orthorhombic Ge2AsP (space group Amm2), m/n superlattice, m = 3, n = 3
functional: DFT (r2SCAN)
mean As–neighbor distance (5 nearest neighbors): 2.601 Å